Calculated properties

hydroxylated α-cristobalite SiO2(101) (single silanols, 4.9 OH/nm²), Si atom (in H4NSi; bonded to 2 H and N, and to O of the surface) of the adsorbed product of the step O-SiH2(NEt2)* + NH3 → O-SiH2(NH2)* + HNEt2 (earlier: SiH2(NEt2)2 binds at O-H and loses NEt2 as HNEt2), θ = 0.61 nm⁻² / r²SCAN+rVV10 (remark: the product may have lower forms) / bond length Si-H: 1.48 Å / bond length Si-N: 1.74 Å / bond length Si-O (to the surface): 1.62 Å / height above the adsorbate-free surface's top heavy atom: 1.5 Å